Relaxed structures from a DFT study of Ti(NMe2)4 adsorbed on Si(111), with one Cl on each top Si atom

They can include metastable forms and reference structures, such as a clean host or a free molecule. Learned potentials proposed many of the starting structures, and made any amorphous part.

A slab (C8Cl9H33N4Si54Ti), relaxed in r2SCAN+rVV10 with the first 27 atoms held:
109
Lattice="11.531 0 0 -5.7655 9.9862 0 0 0 35" pbc="T T F"
H 1.921 1.11 5
H 5.765 1.11 5
H 9.609 1.11 5
H 0 4.439 5
H 3.843 4.439 5
H 7.687 4.439 5
H -1.922 7.767 5
H 1.921 7.767 5
H 5.765 7.767 5
Si 1.922 1.11 6.495
Si 5.766 1.11 6.495
Si 9.609 1.11 6.495
Si 0 4.438 6.495
Si 3.844 4.438 6.495
Si 7.687 4.438 6.495
Si -1.922 7.767 6.495
Si 1.922 7.767 6.495
Si 5.766 7.767 6.495
Si 0 0 7.28
Si 3.844 0 7.28
Si 7.687 0 7.28
Si -1.922 3.329 7.28
Si 1.922 3.329 7.28
Si 5.766 3.329 7.28
Si -3.844 6.657 7.28
Si 0 6.657 7.28
Si 3.844 6.657 7.28
Si -0.001 0.001 9.629
Si 3.842 0.002 9.628
Si 7.686 0.002 9.628
Si -1.919 3.328 9.63
Si 1.921 3.33 9.629
Si 5.766 3.328 9.628
Si -3.842 6.659 9.628
Si -0.002 6.659 9.627
Si 3.843 6.659 9.628
Si 0.003 2.218 10.422
Si 3.843 2.22 10.414
Si 7.69 2.22 10.416
Si -1.921 5.546 10.417
Si 5.768 5.548 10.407
Si 1.919 5.551 10.412
Si -3.844 8.878 10.416
Si -0.001 8.878 10.414
Si 3.841 8.878 10.413
Si 0.006 2.217 12.782
Si 3.842 2.221 12.769
Si 7.691 2.221 12.772
Si -1.921 5.546 12.773
Si 5.768 5.549 12.758
Si 1.917 5.553 12.766
Si -3.845 8.88 12.772
Si -0.003 8.88 12.768
Si 3.839 8.88 12.768
Si 5.766 1.114 13.535
Si 9.612 1.11 13.546
Si 0.002 4.438 13.546
Si 3.843 4.446 13.521
Si 7.685 4.441 13.543
Si -1.923 7.766 13.537
Si 1.917 7.771 13.543
Si 5.761 7.766 13.525
Si 1.929 1.108 13.56
Cl 1.971 1.091 15.622
Cl 5.771 1.121 15.596
Cl 9.621 1.103 15.61
Cl 0.012 4.435 15.609
Cl 7.676 4.445 15.607
Cl 3.84 4.469 15.582
Cl -1.925 7.76 15.599
Cl 1.904 7.778 15.607
Cl 5.744 7.758 15.588
H 4.962 3.081 17.702
H -3.996 7.652 17.738
H 2.407 3.398 17.807
H -1.041 9.505 17.846
H -5.508 9.676 17.778
H 0.628 9.565 18.428
H -0.274 8.035 18.464
C -0.362 9.122 18.62
C 4.898 2.723 18.74
C -3.741 7.89 18.781
C -5.203 9.782 18.829
H 5.69 1.987 18.891
C 2.534 3.104 18.86
N 3.606 2.15 19.037
H -2.724 7.541 18.968
H 0.471 0.852 19.093
N -3.857 9.304 19.054
H 1.581 2.689 19.201
H 5.113 3.586 19.39
H 2.716 4.023 19.439
H 7.11 7.302 19.419
H 5.599 9.225 19.439
Ti 3.277 0.428 19.83
N -0.861 9.446 19.938
H 0.991 9.394 20.946
H 0.083 7.876 20.98
C -0.023 8.971 21.007
N 2.701 0.796 21.616
H 3.761 2.599 21.764
H -4.267 9.075 21.792
H -0.453 9.25 21.969
C 3.094 1.974 22.36
C -3.968 9.947 22.376
H 2.221 2.58 22.647
H 0.888 0.51 22.664
H 3.618 1.706 23.289
H -3.5 9.592 23.306
